formula  space group  system  functional  result
Hf6CN2  P-31m  (11-20) surface, 11.1 Å film  vdW-DF3-opt2  D(E) averaged from about 0.2 eV below to about 0.2 eV above E_F 0.928 states/eV per atom
CdHgZn2Se4  Pm  -  DFT (PBEsol)  calculated density 6.210 g/cc; ⟨d_NN⟩ 2.496 Å; lattice parameter along the a axis 6.858 Å; b-axis lattice constant 4.139 Å; cell parameter along the c axis 7.157 Å; lattice angle β of the conventional cell 90.01 °
MoWMnAl  F-43m  -  DFT (PBEsol)  D(E) averaged from about 0.4 eV below to about 0.4 eV above E_F 0.888 states/eV per atom; spin polarization around the Fermi energy -21.93 %; largest local spin magnetic moment μ_spin 1.693 μB
CuZrF6 (copper(II) hexafluorozirconate)  C2/m, monoclinic  -  r2SCAN meta-GGA  ΔE_f -3.17 eV per atom